Simulation summary

HISS predicts that CGe5Si2 (P3m1) (ε_[11-20] = -1.5%, uniaxial) has an E(ε) − E(0) of 2.273 meV per atom and a uniaxial stress (+ tensile, − compressive) of -2.596 GPa. HSEsol gives MnNi3Ga2 (P-3m1) (+1.5% biaxial strain in the (0001) plane) (remark: doubtful) an E(ε) − E(0) of 5.564 meV per atom and a mean in-plane stress σ_∥ (positive = tensile) of 5.042 GPa. r2SCAN predicts that lithium cadmium gallium sulfide (LiCd2GaS4) (I-42m) (under biaxial strain of -3% in the (001) plane) has an E(ε) − E(0) of 6.276 meV per atom and a mean in-plane stress σ_∥ (positive = tensile) of -1.528 GPa. r2SCAN predicts that Ga2Li2Se3Te (C2) (under biaxial strain of +2% in the (010) plane) has an E(ε) − E(0) of 3.403 meV per atom and a mean in-plane stress σ_∥ (positive = tensile) of 1.066 GPa. EAM (force field) gives TiNi2 intermetallic (Fd-3m) (ε_[001] = +0.8%, uniaxial) an E(ε) − E(0) of 0.374 meV per atom and a uniaxial stress (+ tensile, − compressive) of 1.164 GPa. r2SCAN+D3(BJ) gives BNbO4 (F-43m) (under biaxial strain of -1% in the (001) plane) an E(ε) − E(0) of 1.372 meV per atom and a mean in-plane stress σ_∥ (positive = tensile) of -1.207 GPa. PBEsol gives barium niobium oxide (Ba2Nb2O7) (C2/m) (+3% [010] uniaxial strain, lateral dimensions fixed) an E(ε) − E(0) of 3.774 meV per atom and a uniaxial stress (+ tensile, − compressive) of 2.011 GPa. PET-OMAD-S (machine-learned potential) predicts that body-centered cubic V (ε_[111] = +0.75%, uniaxial) has an E(ε) − E(0) of -0.031 meV per atom and a uniaxial stress (+ tensile, − compressive) of -0.113 GPa. PET-OMat-S (machine-learned potential) gives ZrCoNiZn (F-43m) (-0.5% uniaxial strain along [111]) an E(ε) − E(0) of 0.187 meV per atom and a uniaxial stress (+ tensile, − compressive) of -0.884 GPa. SOGGA predicts that monoclinic AlNbO4 (under biaxial strain of -2% in the (001) plane) has an E(ε) − E(0) of 12.60 meV per atom and a mean in-plane stress σ_∥ (positive = tensile) of -8.480 GPa. PBEsol gives MgO4Se (I-4) (ε_biax = +1.5% in the (001) plane, all other strains zero) an E(ε) − E(0) of 0.714 meV per atom and a mean in-plane stress σ_∥ (positive = tensile) of 0.401 GPa. r2SCAN+rVV10 predicts that Zr3S2Se4 (P-3m1) (+2% biaxial strain in the (0001) plane, other dimensions held) has an E(ε) − E(0) of 9.026 meV per atom and a mean in-plane stress σ_∥ (positive = tensile) of 2.811 GPa. PET-OMat-S (machine-learned potential) gives 4H-ZnS (P63mc) (-1.2% uniaxial strain along [11-20]) an E(ε) − E(0) of 0.837 meV per atom and a uniaxial stress (+ tensile, − compressive) of -1.124 GPa. PET-MAD-S 1.6 (machine-learned potential) gives AlAsPSc (R3m) (under biaxial strain of +1% in the (11-20) plane) an E(ε) − E(0) of 1.768 meV per atom and a mean in-plane stress σ_∥ (positive = tensile) of 1.181 GPa. PBEsol gives 6H-SiC (P63mc) (+1.6% biaxial strain in the (0001) plane) an E(ε) − E(0) of 9.436 meV per atom and a mean in-plane stress σ_∥ (positive = tensile) of 8.922 GPa. PET-MAD-S 1.6 (machine-learned potential) gives ordered Zn0.5Cd0.5At2 (P2221) (+1.8% [010]/[001] shear strain) (remark: doubtful: it relaxed to a cell whose proportions differ from the given one's by over 8%) an E(ε) − E(0) of 0.233 meV per atom and a σ_shear of 0.116 GPa. CHGNet 0.3.0 (machine-learned potential) predicts that YGe3 (Cmcm) (-2% uniaxial strain along [010]) has an E(ε) − E(0) of 0.909 meV per atom and a uniaxial stress (+ tensile, − compressive) of -0.719 GPa. PBEsol gives coesite (O2Si) (ε_biax = +1% in the (010) plane, all other strains zero) an E(ε) − E(0) of 1.788 meV per atom and a mean in-plane stress σ_∥ (positive = tensile) of 2.471 GPa. r2SCAN+D3(BJ) gives MgTe (R-3m) (+1% uniaxial strain along [11-20]) an E(ε) − E(0) of 0.358 meV per atom and a uniaxial stress (+ tensile, − compressive) of 0.348 GPa. PBEsol gives copper oxide (Cu2O) (Pn-3m) (ε_biax = +3% in the (111) plane, all other strains zero) (remark: doubtful: two programs disagree under PBEsol) an E(ε) − E(0) of 16.69 meV per atom. BEEF-vdW predicts that Cd4SSe2Te (R3m) (under biaxial strain of +1% in the (10-10) plane) has an E(ε) − E(0) of 0.865 meV per atom and a mean in-plane stress σ_∥ (positive = tensile) of 0.588 GPa. optPBE-vdW predicts that GeSi3 (P-4m2) (-1.5% biaxial strain in the (001) plane) has an E(ε) − E(0) of 4.877 meV per atom and a mean in-plane stress σ_∥ (positive = tensile) of -2.456 GPa. r2SCAN predicts that sodium indium iodide (NaIn2I3) (Immm) (ε_biax = -4.5% in the (010) plane, all other strains zero) has an E(ε) − E(0) of 26.15 meV per atom and a mean in-plane stress σ_∥ (positive = tensile) of -2.702 GPa. PBEsol predicts that CdSeTeZn (R3m) (under biaxial strain of -0.8% in the (10-10) plane) has an E(ε) − E(0) of 1.111 meV per atom and a mean in-plane stress σ_∥ (positive = tensile) of -0.667 GPa. PBEsol gives tungsten aluminum oxide (WAlO4) (C2/m) (under biaxial strain of +0.5% in the (010) plane) an E(ε) − E(0) of 0.762 meV per atom and a mean in-plane stress σ_∥ (positive = tensile) of 2.443 GPa. LDA predicts that beryllium mercury telluride (Be3HgTe4) (P-43m) (under biaxial strain of -3% in the (110) plane) has an E(ε) − E(0) of 15.59 meV per atom and a mean in-plane stress σ_∥ (positive = tensile) of -3.470 GPa. r2SCAN+D3(BJ) gives 2H-S2W (P63/mmc) (under biaxial strain of +1.5% in the (0001) plane) an E(ε) − E(0) of 7.522 meV per atom and a mean in-plane stress σ_∥ (positive = tensile) of 4.461 GPa. PBEsol+D3(BJ) predicts that FIO2 (Cc) (under biaxial strain of +3% in the (010) plane) (remark: doubtful: it relaxed to a cell whose proportions differ from the given one's by over 8%) has an E(ε) − E(0) of 6.140 meV per atom and a mean in-plane stress σ_∥ (positive = tensile) of 2.211 GPa. PBEsol predicts that indium gallium nitride (In2GaN3) (P-3m1) (ε_[0001] = -1.5%, uniaxial) has an E(ε) − E(0) of 2.929 meV per atom and a uniaxial stress (+ tensile, − compressive) of -5.229 GPa. optB88-vdW gives Sr2CN2F2 (P-3m1) (+1% uniaxial strain along [1-100], other dimensions held) an E(ε) − E(0) of 0.560 meV per atom and a uniaxial stress (+ tensile, − compressive) of 1.052 GPa. AM05 gives MgCd4Te5 (I-4m2) (-1% biaxial strain in the (001) plane) an E(ε) − E(0) of 0.862 meV per atom and a mean in-plane stress σ_∥ (positive = tensile) of -0.405 GPa. GFN1-xTB (tight binding) gives GeSi7 (Cm) (-2.4% biaxial strain in the (001) plane) an E(ε) − E(0) of 12.41 meV per atom and a mean in-plane stress σ_∥ (positive = tensile) of -3.795 GPa.